crystal	symmetry	theory	remark	average electron effective mass [m_e]
magnesium germanium nitride (MgGeN2)	P63/mmc	r²SCAN	-	0.21
CuAgCdSnS4	I-4	GAM	-	0.11
Ba2MgSeO6	Fm-3m	DFT-LDA	-	0.30
ordered Cd0.5Mg0.5Se0.5Te0.5	I212121	TASK	-	0.24
Li2AgCl3	Immm	r2SCAN+SOC	-	0.46
Sb4O2S2TeSe	Cm	rVV10	doubtful	0.27
CuCd2AlSe4	I-42m	optB88-vdW	-	0.09
AlPS2Te2	P1	r²SCAN	-	0.75
FrNa2AsSe4	I-42m	r²SCAN	-	0.81
KLaSeTe	R3m	HSE	-	0.55
Cd3Mg2Se2Te3	R3m	r²SCAN	-	0.14
Rb2TiCl2I4	C2/m	HSE	doubtful	2.02